Relaxed structures from a DFT study of Ti on Nb's site at the 1/2⟨111⟩ screw dislocation in Nb (Im-3m)

They can include metastable forms and reference structures, such as a clean host or a free molecule. Learned potentials proposed many of the starting structures, and made any amorphous part.

The defect in the dipole's cell (Nb404Ti), relaxed in PBEsol with the first 222 atoms held:
405
Lattice="20.0833 -20.8592 1.4861 20.0833 20.8592 -1.4861 0 0 8.5031" pbc="T T T"
Nb 20.99 17.399 -1.175
Nb 11.526 10.426 -0.655
Nb 15.645 8.146 -0.403
Nb 15.648 12.7 -0.422
Nb 19.699 5.807 -0.261
Nb 19.711 10.424 -0.332
Nb 19.703 15.042 -0.294
Nb 15.62 3.591 -0.241
Nb 19.57 1.177 -0.067
Nb 6.013 5.881 -0.106
Nb 19.572 19.676 -0.13
Nb 15.473 -1.025 0.122
Nb 10.142 3.651 0.221
Nb 10.147 8.156 0.206
Nb 27.484 -3.616 0.392
Nb 4.822 -1.022 0.353
Nb 14.277 5.873 0.534
Nb 14.278 10.423 0.451
Nb 18.362 8.129 0.621
Nb 18.365 12.718 0.604
Nb 22.359 15.099 0.624
Nb 8.775 1.329 0.714
Nb 4.669 3.598 0.686
Nb 18.322 17.317 0.713
Nb 31.622 -5.887 0.841
Nb 18.316 3.533 0.764
Nb 22.243 1.089 0.862
Nb 14.212 1.311 0.86
Nb 18.139 -1.093 1.017
Nb 8.76 5.883 1.038
Nb 22.065 -3.538 1.114
Nb 35.714 -3.602 1.193
Nb 3.562 -3.392 1.203
Nb 7.447 -1.036 1.178
Nb 22.019 -8.134 1.258
Nb 26.105 -5.878 1.344
Nb 12.903 8.155 1.34
Nb 12.908 12.694 1.323
Nb 26.103 -10.428 1.428
Nb 3.401 1.272 1.47
Nb 12.898 3.611 1.486
Nb 17.011 10.423 1.508
Nb 17.003 5.857 1.586
Nb 21.047 12.747 1.558
Nb 17.01 14.989 1.551
Nb 30.235 -8.16 1.673
Nb 30.24 -3.655 1.658
Nb 10.145 -1.034 1.655
Nb 20.987 3.453 1.705
Nb 20.99 17.399 1.659
Nb 16.892 1.268 1.823
Nb 7.389 3.617 1.793
Nb 20.811 -1.182 1.946
Nb 20.809 -19.681 2.008
Nb 34.369 -5.885 1.985
Nb 20.682 -5.812 2.14
Nb 24.762 -3.595 2.12
Nb 12.847 -1.041 2.131
Nb 11.53 5.879 2.225
Nb 11.526 10.426 2.18
Nb 24.733 -12.705 2.3
Nb 24.736 -8.151 2.282
Nb 2.158 -1.094 2.29
Nb 6.077 1.315 2.434
Nb 15.645 8.146 2.431
Nb 15.648 12.7 2.413
Nb 28.855 -10.43 2.534
Nb 28.852 -5.884 2.488
Nb 19.711 10.424 2.502
Nb 19.703 15.042 2.541
Nb 11.511 1.324 2.578
Nb 15.62 3.591 2.593
Nb 19.699 5.807 2.573
Nb 6.013 5.881 2.729
Nb 19.572 19.676 2.705
Nb 19.57 1.177 2.767
Nb 32.993 -3.622 2.92
Nb 23.49 -1.273 2.89
Nb 19.394 -3.457 3.008
Nb 15.473 -1.025 2.956
Nb 10.147 8.156 3.04
Nb 23.378 -5.862 3.127
Nb 10.142 3.651 3.055
Nb 23.371 -14.994 3.162
Nb 23.37 -10.428 3.205
Nb 27.484 -3.616 3.227
Nb 4.822 -1.022 3.187
Nb 14.278 10.423 3.285
Nb 27.473 -12.699 3.39
Nb 27.478 -8.159 3.373
Nb 14.277 5.873 3.369
Nb 18.365 12.718 3.439
Nb 8.775 1.329 3.548
Nb 4.669 3.598 3.52
Nb 18.362 8.129 3.456
Nb 22.359 15.099 3.459
Nb 18.322 17.317 3.547
Nb 18.316 3.533 3.599
Nb 31.622 -5.887 3.676
Nb 22.243 1.089 3.696
Nb 14.212 1.311 3.694
Nb 22.065 -3.538 3.949
Nb 18.139 -1.093 3.851
Nb 8.76 5.883 3.872
Nb 22.059 -17.322 4
Nb 35.714 -3.602 4.027
Nb 3.562 -3.392 4.038
Nb 7.447 -1.036 4.012
Nb 22.019 -8.134 4.092
Nb 26.105 -5.878 4.179
Nb 12.903 8.155 4.175
Nb 12.908 12.694 4.157
Nb 26.103 -10.428 4.262
Nb 3.401 1.272 4.305
Nb 12.898 3.611 4.321
Nb 17.011 10.423 4.342
Nb 17.003 5.857 4.421
Nb 21.047 12.747 4.392
Nb 17.01 14.989 4.386
Nb 30.235 -8.16 4.508
Nb 30.24 -3.655 4.492
Nb 10.145 -1.034 4.489
Nb 20.987 3.453 4.539
Nb 20.99 17.399 4.494
Nb 7.389 3.617 4.627
Nb 16.892 1.268 4.657
Nb 20.809 -19.681 4.843
Nb 34.369 -5.885 4.819
Nb 20.811 -1.182 4.78
Nb 20.682 -5.812 4.975
Nb 24.762 -3.596 4.954
Nb 12.847 -1.041 4.966
Nb 11.526 10.426 5.014
Nb 24.733 -12.705 5.135
Nb 24.736 -8.151 5.116
Nb 2.158 -1.094 5.124
Nb 11.53 5.879 5.059
Nb 15.648 12.7 5.247
Nb 28.852 -5.884 5.322
Nb 6.077 1.315 5.268
Nb 15.645 8.146 5.265
Nb 19.711 10.424 5.336
Nb 28.855 -10.43 5.368
Nb 11.511 1.324 5.412
Nb 15.62 3.591 5.428
Nb 19.699 5.807 5.407
Nb 19.703 15.042 5.375
Nb 19.572 19.676 5.539
Nb 19.57 1.177 5.602
Nb 6.013 5.881 5.563
Nb 23.49 -1.273 5.725
Nb 32.993 -3.622 5.755
Nb 19.394 -3.457 5.843
Nb 15.473 -1.025 5.79
Nb 10.142 3.651 5.89
Nb 10.147 8.156 5.874
Nb 23.371 -14.994 5.996
Nb 23.37 -10.427 6.039
Nb 23.378 -5.862 5.961
Nb 4.822 -1.022 6.022
Nb 27.484 -3.616 6.061
Nb 14.278 10.423 6.12
Nb 27.473 -12.699 6.225
Nb 27.478 -8.159 6.207
Nb 14.277 5.873 6.203
Nb 18.362 8.129 6.29
Nb 18.365 12.718 6.273
Nb 22.359 15.099 6.293
Nb 8.775 1.329 6.382
Nb 18.316 3.533 6.433
Nb 4.669 3.598 6.355
Nb 18.322 17.317 6.382
Nb 31.622 -5.887 6.51
Nb 22.243 1.089 6.53
Nb 14.212 1.311 6.529
Nb 18.139 -1.093 6.686
Nb 8.76 5.883 6.706
Nb 22.059 -17.322 6.834
Nb 22.065 -3.538 6.783
Nb 7.447 -1.036 6.847
Nb 22.019 -8.134 6.926
Nb 35.714 -3.602 6.861
Nb 3.562 -3.392 6.872
Nb 26.105 -5.878 7.013
Nb 12.903 8.155 7.009
Nb 12.908 12.694 6.991
Nb 26.103 -10.428 7.097
Nb 3.401 1.272 7.139
Nb 12.898 3.611 7.155
Nb 17.011 10.423 7.177
Nb 21.047 12.747 7.226
Nb 17.01 14.989 7.22
Nb 30.235 -8.16 7.342
Nb 30.24 -3.655 7.327
Nb 10.145 -1.034 7.324
Nb 17.003 5.857 7.255
Nb 20.987 3.453 7.373
Nb 16.892 1.268 7.491
Nb 7.389 3.617 7.461
Nb 20.811 -1.182 7.614
Nb 20.809 -19.681 7.677
Nb 34.369 -5.885 7.653
Nb 20.682 -5.812 7.809
Nb 24.762 -3.595 7.789
Nb 12.847 -1.041 7.8
Nb 11.53 5.879 7.894
Nb 24.733 -12.705 7.969
Nb 24.736 -8.151 7.951
Nb 2.158 -1.094 7.958
Nb 6.077 1.315 8.103
Nb 28.855 -10.43 8.202
Nb 28.852 -5.884 8.157
Nb 11.511 1.324 8.247
Nb 32.993 -3.622 8.589
Nb 23.49 -1.273 8.559
Nb 19.394 -3.457 8.677
Nb 23.371 -14.994 8.831
Nb 23.378 -5.862 8.795
Nb 23.37 -10.427 8.874
Nb 27.478 -8.159 9.042
Nb 27.473 -12.699 9.059
Nb 22.059 -17.322 9.669
Nb 27.616 10.428 -0.594
Nb 23.689 8.08 -0.379
Nb 23.69 12.773 -0.394
Nb 23.645 3.386 -0.241
Nb 34.172 3.372 -0.153
Nb 30.24 1.032 0.221
Nb 30.229 5.735 0.205
Nb 36.98 -1.276 0.408
Nb 26.312 8.071 0.44
Nb 26.309 12.784 0.427
Nb 11.457 -8.09 0.643
Nb 11.462 -3.386 0.557
Nb 26.294 3.366 0.585
Nb 22.373 10.425 0.586
Nb 32.935 1.033 0.7
Nb 36.82 3.387 0.675
Nb 22.358 5.753 0.654
Nb 7.536 -5.726 0.918
Nb 32.837 5.745 0.944
Nb 26.169 -1.315 1.018
Nb 18.024 -5.757 1.225
Nb 31.606 -1.332 1.163
Nb 28.939 8.08 1.217
Nb 18.022 -15.105 1.254
Nb 22.014 -12.723 1.276
Nb 18.009 -10.429 1.293
Nb 14.088 -3.373 1.293
Nb 28.921 3.38 1.322
Nb 14.068 -8.082 1.435
Nb 25.002 10.428 1.438
Nb 14.088 -12.789 1.452
Nb 35.558 1.021 1.525
Nb 24.994 5.72 1.502
Nb 24.993 15.132 1.475
Nb 21.044 8.102 1.573
Nb 10.144 -10.434 1.679
Nb 10.148 -5.741 1.67
Nb 24.909 1.021 1.757
Nb 31.552 3.388 1.94
Nb 6.207 -3.37 2.03
Nb 31.542 8.078 2.008
Nb 16.736 -3.392 2.119
Nb 28.871 -1.326 2.132
Nb 20.677 -15.047 2.173
Nb 20.669 -10.429 2.212
Nb 27.622 10.424 2.237
Nb 16.687 -12.777 2.275
Nb 16.692 -8.084 2.258
Nb 34.304 -1.319 2.279
Nb 27.626 5.725 2.287
Nb 12.761 -5.729 2.419
Nb 38.223 1.09 2.423
Nb 23.689 12.773 2.44
Nb 12.754 -10.458 2.453
Nb 23.692 8.08 2.453
Nb 27.536 1.035 2.582
Nb 23.644 3.386 2.594
Nb 8.84 -8.083 2.708
Nb 34.172 3.37 2.68
Nb 8.832 -3.385 2.768
Nb 30.236 5.737 3.044
Nb 19.391 -17.403 3.055
Nb 19.336 -8.108 3.141
Nb 30.239 1.034 3.057
Nb 15.386 -15.138 3.238
Nb 19.33 -12.752 3.155
Nb 15.387 -5.73 3.209
Nb 36.98 -1.276 3.242
Nb 15.375 -10.43 3.275
Nb 26.312 8.071 3.272
Nb 26.312 12.782 3.262
Nb 11.462 -3.386 3.392
Nb 26.296 3.367 3.419
Nb 22.374 10.424 3.42
Nb 11.457 -8.094 3.472
Nb 32.935 1.036 3.533
Nb 36.819 3.388 3.509
Nb 22.36 5.754 3.488
Nb 7.537 -5.726 3.752
Nb 32.845 5.725 3.791
Nb 26.17 -1.315 3.853
Nb 31.606 -1.332 3.998
Nb 18.021 -15.103 4.091
Nb 22.016 -12.723 4.11
Nb 18.008 -10.43 4.13
Nb 18.024 -5.758 4.059
Nb 14.088 -3.373 4.127
Nb 28.929 8.081 4.063
Nb 28.924 3.384 4.155
Nb 14.068 -12.789 4.289
Nb 14.069 -8.08 4.268
Nb 24.995 5.721 4.334
Nb 25.004 10.426 4.27
Nb 24.992 15.132 4.309
Nb 35.559 1.018 4.359
Nb 21.045 8.103 4.406
Nb 10.151 -10.436 4.519
Nb 10.148 -5.742 4.506
Nb 24.909 1.021 4.591
Nb 31.551 3.389 4.782
Nb 31.54 8.079 4.834
Nb 6.207 -3.37 4.865
Nb 20.677 -15.046 5.006
Nb 20.669 -10.43 5.045
Nb 16.737 -3.392 4.953
Nb 28.871 -1.327 4.966
Nb 16.688 -12.776 5.11
Nb 16.691 -8.086 5.091
Nb 34.304 -1.319 5.112
Nb 27.625 5.721 5.125
Nb 27.622 10.429 5.075
Nb 12.763 -10.437 5.3
Nb 12.76 -5.73 5.252
Nb 38.223 1.089 5.257
Nb 23.695 8.08 5.29
Nb 23.691 12.771 5.274
Nb 27.537 1.038 5.416
Nb 23.646 3.387 5.428
Nb 8.844 -8.087 5.542
Nb 34.176 3.366 5.513
Nb 8.832 -3.385 5.603
Nb 19.393 -17.404 5.888
Nb 30.239 1.031 5.889
Nb 30.243 5.759 5.892
Nb 19.331 -12.752 5.992
Nb 19.338 -8.107 5.975
Nb 15.388 -5.726 6.044
Nb 15.386 -15.134 6.077
Nb 15.375 -10.434 6.113
Nb 36.98 -1.276 6.076
Nb 26.316 8.071 6.107
Nb 26.31 12.784 6.096
Nb 11.462 -3.386 6.226
Nb 11.457 -8.094 6.316
Nb 26.294 3.366 6.254
Nb 36.821 3.386 6.344
Nb 22.359 5.753 6.322
Nb 22.373 10.425 6.254
Nb 32.934 1.034 6.367
Nb 7.537 -5.729 6.587
Nb 32.85 5.721 6.631
Nb 26.17 -1.315 6.687
Nb 31.606 -1.332 6.832
Nb 18.022 -15.105 6.923
Nb 22.016 -12.723 6.943
Nb 18.023 -5.758 6.893
Nb 28.908 8.082 6.901
Nb 18.009 -10.429 6.961
Nb 14.088 -3.373 6.962
Nb 28.924 3.386 6.988
Nb 14.054 -12.788 7.137
Nb 14.073 -8.076 7.102
Nb 25.002 10.428 7.106
Nb 24.992 15.133 7.143
Nb 35.559 1.017 7.193
Nb 24.993 5.72 7.171
Nb 21.047 8.103 7.24
Nb 10.148 -5.74 7.339
Nb 10.159 -10.457 7.366
Nb 24.909 1.02 7.426
Nb 31.551 3.383 7.612
Nb 6.207 -3.37 7.699
Ti 31.542 8.079 7.67
Nb 20.678 -15.047 7.841
Nb 16.736 -3.392 7.787
Nb 28.871 -1.327 7.801
Nb 16.688 -12.777 7.942
Nb 20.67 -10.43 7.88
Nb 16.693 -8.084 7.927
Nb 34.305 -1.32 7.947
Nb 27.62 5.721 7.96
Nb 12.77 -10.433 8.139
Nb 12.76 -5.729 8.088
Nb 38.223 1.088 8.092
Nb 27.536 1.036 8.251
Nb 8.845 -8.09 8.375
Nb 8.832 -3.385 8.437
Nb 19.392 -17.404 8.723
Nb 19.335 -12.752 8.824
Nb 19.337 -8.107 8.809
Nb 15.391 -15.137 8.908
Nb 15.381 -10.431 8.944
Nb 15.389 -5.726 8.878

The defect in the dipole's cell (Nb404Ti), relaxed in PBEsol with the first 222 atoms held:
405
Lattice="20.0833 -20.8592 1.4861 20.0833 20.8592 -1.4861 0 0 8.5031" pbc="T T T"
Nb 34.175 3.365 -0.151
Nb 6.013 5.881 -0.106
Nb 15.473 -1.025 0.122
Nb 30.237 1.029 0.224
Nb 10.142 3.651 0.221
Nb 30.234 5.734 0.209
Nb 27.484 -3.616 0.392
Nb 11.457 -8.085 0.644
Nb 11.462 -3.385 0.558
Nb 32.935 1.031 0.701
Nb 8.775 1.329 0.714
Nb 36.821 3.387 0.676
Nb 4.669 3.598 0.686
Nb 26.17 -1.316 1.019
Nb 18.139 -1.093 1.017
Nb 32.847 5.721 0.962
Nb 8.76 5.883 1.038
Nb 22.065 -3.538 1.114
Nb 18.024 -5.757 1.225
Nb 31.607 -1.334 1.165
Nb 7.447 -1.036 1.178
Nb 18.022 -15.104 1.255
Nb 22.016 -12.722 1.275
Nb 18.009 -10.43 1.293
Nb 22.019 -8.134 1.258
Nb 26.105 -5.878 1.344
Nb 14.088 -3.372 1.294
Nb 28.92 3.38 1.321
Nb 26.103 -10.428 1.428
Nb 14.072 -8.076 1.438
Nb 14.071 -12.788 1.451
Nb 35.56 1.017 1.526
Nb 3.401 1.272 1.47
Nb 10.148 -5.739 1.67
Nb 30.24 -3.655 1.658
Nb 10.145 -1.034 1.655
Nb 7.389 3.617 1.793
Nb 20.811 -1.182 1.946
Nb 31.551 3.379 1.945
Nb 20.809 -19.681 2.008
Nb 31.542 8.079 2.007
Nb 20.682 -5.812 2.14
Nb 24.762 -3.595 2.12
Nb 16.736 -3.391 2.119
Nb 28.871 -1.329 2.136
Nb 12.847 -1.041 2.131
Nb 20.678 -15.047 2.173
Nb 20.67 -10.429 2.211
Nb 16.691 -12.777 2.273
Nb 24.733 -12.705 2.3
Nb 24.736 -8.151 2.282
Nb 16.692 -8.084 2.259
Nb 12.761 -5.727 2.421
Nb 38.224 1.089 2.424
Nb 6.077 1.315 2.434
Nb 12.764 -10.432 2.472
Nb 28.852 -5.884 2.488
Nb 27.535 1.036 2.581
Nb 11.511 1.324 2.578
Nb 34.175 3.365 2.683
Nb 6.013 5.881 2.729
Nb 8.831 -3.384 2.768
Nb 23.49 -1.273 2.89
Nb 19.394 -3.457 3.008
Nb 15.473 -1.025 2.956
Nb 30.234 5.734 3.043
Nb 19.392 -17.403 3.054
Nb 19.336 -8.107 3.14
Nb 23.378 -5.862 3.127
Nb 30.237 1.029 3.058
Nb 10.142 3.651 3.055
Nb 15.39 -15.137 3.239
Nb 23.371 -14.994 3.162
Nb 19.334 -12.752 3.156
Nb 23.37 -10.428 3.205
Nb 15.388 -5.726 3.211
Nb 27.484 -3.616 3.227
Nb 15.38 -10.431 3.275
Nb 27.473 -12.699 3.39
Nb 27.478 -8.159 3.373
Nb 11.462 -3.385 3.392
Nb 11.457 -8.085 3.478
Nb 32.935 1.031 3.535
Nb 8.775 1.329 3.548
Nb 36.821 3.387 3.51
Nb 4.669 3.598 3.52
Nb 32.847 5.721 3.796
Nb 22.065 -3.538 3.949
Nb 26.17 -1.316 3.853
Nb 18.139 -1.093 3.851
Nb 8.76 5.883 3.872
Nb 22.059 -17.322 4
Nb 31.607 -1.334 3.999
Nb 7.447 -1.036 4.012
Nb 18.022 -15.104 4.089
Nb 22.016 -12.722 4.109
Nb 18.009 -10.43 4.128
Nb 22.019 -8.134 4.092
Nb 18.024 -5.757 4.059
Nb 14.088 -3.372 4.128
Nb 26.105 -5.878 4.179
Nb 28.92 3.38 4.155
Nb 14.071 -12.788 4.286
Nb 26.103 -10.428 4.262
Nb 14.072 -8.076 4.272
Nb 3.401 1.272 4.305
Nb 35.56 1.017 4.36
Nb 10.148 -5.739 4.504
Nb 30.24 -3.655 4.492
Nb 10.145 -1.034 4.489
Nb 7.389 3.617 4.627
Nb 20.809 -19.681 4.843
Nb 20.811 -1.182 4.78
Nb 31.551 3.379 4.78
Nb 31.542 8.079 4.841
Nb 20.678 -15.047 5.007
Nb 20.67 -10.429 5.046
Nb 20.682 -5.812 4.975
Nb 24.762 -3.596 4.954
Nb 16.736 -3.391 4.953
Nb 28.871 -1.329 4.97
Nb 12.847 -1.041 4.966
Nb 16.691 -12.777 5.107
Nb 24.733 -12.705 5.135
Nb 24.736 -8.151 5.116
Nb 16.692 -8.084 5.093
Nb 12.764 -10.432 5.306
Nb 28.852 -5.884 5.322
Nb 12.761 -5.727 5.255
Nb 38.224 1.089 5.258
Nb 6.077 1.315 5.268
Nb 27.535 1.036 5.416
Nb 11.511 1.324 5.412
Nb 34.175 3.365 5.518
Nb 8.831 -3.384 5.602
Nb 6.013 5.881 5.563
Nb 23.49 -1.273 5.725
Nb 19.394 -3.457 5.843
Nb 15.473 -1.025 5.79
Nb 19.392 -17.404 5.888
Nb 30.237 1.029 5.892
Nb 10.142 3.651 5.89
Nb 30.234 5.734 5.878
Nb 23.371 -14.994 5.996
Nb 19.334 -12.752 5.99
Nb 23.37 -10.427 6.039
Nb 19.336 -8.107 5.975
Nb 23.378 -5.862 5.961
Nb 15.388 -5.726 6.045
Nb 15.39 -15.137 6.073
Nb 15.38 -10.431 6.11
Nb 27.484 -3.616 6.061
Nb 27.473 -12.699 6.225
Nb 27.478 -8.159 6.207
Nb 11.462 -3.385 6.226
Nb 11.457 -8.085 6.313
Nb 36.821 3.387 6.344
Nb 32.935 1.031 6.37
Nb 8.775 1.329 6.382
Nb 4.669 3.598 6.355
Nb 32.847 5.721 6.63
Nb 26.17 -1.316 6.688
Nb 18.139 -1.093 6.686
Nb 8.76 5.883 6.706
Nb 22.059 -17.322 6.834
Nb 22.065 -3.538 6.783
Nb 31.607 -1.334 6.833
Nb 7.447 -1.036 6.847
Nb 18.022 -15.104 6.923
Nb 22.016 -12.722 6.943
Nb 22.019 -8.134 6.926
Nb 18.024 -5.757 6.894
Nb 18.009 -10.43 6.962
Nb 26.105 -5.878 7.013
Nb 14.088 -3.372 6.962
Nb 28.92 3.38 6.99
Nb 14.071 -12.788 7.12
Nb 26.103 -10.428 7.097
Nb 14.072 -8.075 7.106
Nb 3.401 1.272 7.139
Nb 35.56 1.017 7.195
Nb 10.148 -5.739 7.339
Nb 30.24 -3.655 7.327
Nb 10.145 -1.034 7.324
Nb 7.389 3.617 7.461
Nb 20.811 -1.182 7.614
Nb 31.551 3.379 7.614
Nb 20.809 -19.681 7.677
Nb 31.542 8.079 7.675
Nb 20.678 -15.047 7.841
Nb 20.682 -5.812 7.809
Nb 24.762 -3.595 7.789
Nb 16.736 -3.391 7.787
Nb 28.871 -1.329 7.804
Nb 12.847 -1.041 7.8
Nb 16.691 -12.777 7.942
Nb 20.67 -10.429 7.88
Nb 16.692 -8.084 7.927
Nb 24.733 -12.705 7.969
Nb 24.736 -8.151 7.951
Nb 12.764 -10.432 8.14
Nb 12.761 -5.727 8.089
Nb 38.224 1.089 8.092
Nb 6.077 1.315 8.103
Nb 28.852 -5.884 8.157
Nb 11.511 1.324 8.247
Nb 27.535 1.036 8.25
Nb 8.831 -3.384 8.437
Nb 23.49 -1.273 8.559
Nb 19.392 -17.403 8.723
Nb 19.394 -3.457 8.677
Nb 23.371 -14.994 8.831
Nb 19.334 -12.752 8.824
Nb 19.336 -8.107 8.809
Nb 23.378 -5.862 8.795
Nb 15.39 -15.137 8.907
Nb 15.38 -10.431 8.944
Nb 23.37 -10.427 8.874
Nb 15.388 -5.726 8.88
Nb 27.478 -8.159 9.042
Nb 27.473 -12.699 9.059
Nb 22.059 -17.322 9.669
Nb 20.988 17.398 -1.178
Nb 11.527 10.426 -0.657
Nb 27.613 10.428 -0.591
Nb 15.652 8.15 -0.398
Nb 23.683 8.083 -0.376
Nb 15.656 12.697 -0.416
Nb 23.684 12.768 -0.391
Nb 19.698 5.813 -0.257
Nb 19.713 10.424 -0.336
Nb 19.702 15.037 -0.289
Nb 23.644 3.387 -0.241
Nb 15.622 3.595 -0.238
Nb 19.57 1.178 -0.068
Nb 19.573 19.676 -0.13
Nb 10.149 8.156 0.205
Nb 36.981 -1.277 0.409
Nb 4.822 -1.023 0.352
Nb 26.308 8.07 0.441
Nb 14.279 10.423 0.447
Nb 26.308 12.784 0.428
Nb 14.277 5.875 0.536
Nb 26.293 3.368 0.584
Nb 18.378 8.153 0.643
Nb 22.346 10.425 0.605
Nb 18.381 12.695 0.626
Nb 22.359 15.101 0.621
Nb 22.357 5.75 0.65
Nb 18.323 17.318 0.714
Nb 31.622 -5.887 0.842
Nb 18.317 3.533 0.766
Nb 7.535 -5.726 0.917
Nb 22.242 1.089 0.861
Nb 14.212 1.311 0.861
Nb 35.715 -3.606 1.196
Nb 3.561 -3.392 1.202
Nb 28.924 8.081 1.235
Nb 12.904 8.155 1.34
Nb 12.909 12.694 1.322
Nb 24.996 10.427 1.44
Nb 12.899 3.612 1.488
Nb 24.993 5.721 1.502
Nb 17.006 10.424 1.51
Nb 24.991 15.133 1.474
Nb 17.006 5.864 1.589
Nb 21.05 8.096 1.573
Nb 21.052 12.754 1.558
Nb 17.013 14.984 1.554
Nb 10.149 -10.432 1.683
Nb 30.236 -8.161 1.673
Nb 20.987 3.452 1.705
Nb 20.989 17.399 1.659
Nb 24.908 1.021 1.757
Nb 16.891 1.269 1.823
Nb 34.369 -5.887 1.986
Nb 6.206 -3.371 2.03
Nb 11.531 5.88 2.226
Nb 11.527 10.426 2.177
Nb 27.616 10.427 2.241
Nb 34.305 -1.321 2.28
Nb 2.158 -1.094 2.289
Nb 27.621 5.722 2.292
Nb 15.647 8.147 2.433
Nb 15.65 12.7 2.414
Nb 23.688 12.772 2.44
Nb 28.855 -10.43 2.533
Nb 23.688 8.079 2.455
Ti 19.712 10.425 2.503
Nb 19.703 15.043 2.542
Nb 23.645 3.386 2.594
Nb 15.62 3.591 2.595
Nb 19.699 5.808 2.575
Nb 8.839 -8.084 2.707
Nb 19.572 19.677 2.705
Nb 19.57 1.177 2.767
Nb 32.994 -3.622 2.922
Nb 10.148 8.156 3.04
Nb 36.98 -1.277 3.243
Nb 4.822 -1.023 3.187
Nb 26.308 8.071 3.276
Nb 14.287 10.424 3.284
Nb 26.309 12.784 3.262
Nb 26.293 3.367 3.419
Nb 14.278 5.874 3.371
Nb 22.376 10.425 3.422
Nb 18.363 12.728 3.442
Nb 22.354 5.757 3.487
Nb 18.362 8.121 3.458
Nb 22.356 15.095 3.457
Nb 18.322 17.318 3.549
Nb 18.316 3.533 3.6
Nb 31.622 -5.888 3.676
Nb 22.242 1.089 3.696
Nb 14.213 1.312 3.695
Nb 7.535 -5.726 3.752
Nb 35.713 -3.602 4.029
Nb 3.562 -3.391 4.037
Nb 28.924 8.08 4.07
Nb 12.904 8.155 4.174
Nb 12.908 12.694 4.156
Nb 12.898 3.612 4.322
Nb 24.992 5.722 4.336
Nb 17.04 10.424 4.326
Nb 25 10.426 4.275
Nb 24.991 15.132 4.308
Nb 17.002 5.857 4.427
Nb 21.033 8.125 4.389
Nb 21.033 12.725 4.374
Nb 17.009 14.989 4.392
Nb 10.147 -10.432 4.518
Nb 30.235 -8.161 4.507
Nb 20.986 3.452 4.539
Nb 20.989 17.4 4.493
Nb 24.908 1.021 4.591
Nb 16.892 1.27 4.658
Nb 34.369 -5.887 4.821
Nb 6.207 -3.37 4.864
Nb 11.531 10.426 5.012
Nb 34.305 -1.321 5.114
Nb 2.158 -1.094 5.124
Nb 27.62 5.723 5.127
Nb 11.531 5.88 5.061
Nb 27.614 10.428 5.076
Nb 15.653 12.696 5.246
Nb 23.684 8.081 5.286
Nb 15.65 8.15 5.264
Nb 19.71 10.425 5.342
Nb 23.684 12.771 5.272
Nb 28.856 -10.43 5.368
Nb 23.643 3.39 5.427
Nb 15.62 3.592 5.429
Nb 19.699 5.814 5.405
Nb 19.704 15.037 5.373
Nb 8.839 -8.084 5.542
Nb 19.573 19.677 5.539
Nb 19.57 1.177 5.602
Nb 32.994 -3.622 5.756
Nb 10.148 8.156 5.874
Nb 4.822 -1.023 6.021
Nb 36.981 -1.277 6.078
Nb 26.306 8.072 6.112
Nb 14.284 10.424 6.117
Nb 26.307 12.783 6.099
Nb 14.279 5.876 6.207
Nb 26.292 3.368 6.254
Nb 22.355 5.755 6.32
Nb 18.365 8.132 6.297
Nb 22.368 10.425 6.259
Nb 18.368 12.715 6.28
Nb 22.357 15.097 6.291
Nb 18.316 3.536 6.436
Nb 18.322 17.316 6.385
Nb 31.623 -5.888 6.511
Nb 22.242 1.09 6.53
Nb 14.213 1.311 6.53
Nb 7.535 -5.727 6.587
Nb 35.714 -3.604 6.863
Nb 3.56 -3.394 6.87
Nb 28.923 8.081 6.904
Nb 12.906 8.156 7.007
Nb 12.91 12.693 6.99
Nb 24.998 10.426 7.109
Nb 24.99 15.131 7.141
Nb 12.899 3.612 7.156
Nb 24.991 5.723 7.169
Nb 21.043 8.105 7.238
Nb 17.017 10.423 7.173
Nb 21.046 12.745 7.222
Nb 17.013 14.985 7.225
Nb 30.235 -8.161 7.341
Nb 17.005 5.863 7.26
Nb 10.149 -10.432 7.352
Nb 24.908 1.02 7.425
Nb 20.986 3.454 7.371
Nb 16.892 1.27 7.492
Nb 34.37 -5.887 7.658
Nb 6.206 -3.371 7.698
Nb 34.305 -1.321 7.949
Nb 11.53 5.88 7.894
Nb 2.158 -1.095 7.958
Nb 27.621 5.722 7.961
Nb 28.855 -10.43 8.202
Nb 8.838 -8.085 8.376
Nb 32.995 -3.623 8.59
